PBEsol on HSE06 geometries predicts that the S–Ta complex (S_O–Ta_Hf) in monoclinic HfO₂ (charge -1, spin 1, on the O site with 3 Hf at a mean 2.08 Å, about C1 symmetry, nucleus: Ta with 6 O at 2.14 to 2.24 Å and 1 S at 2.33 Å, part of the defect and with the most spin) (remark: transition-metal guests' couplings missed their lab check; the orbital term is left out, and may be large; the isotropic part lacks core polarization) has a ¹⁸¹Ta anisotropic hyperfine parameter b (A∥ = a + 2b) of 18.2 MHz.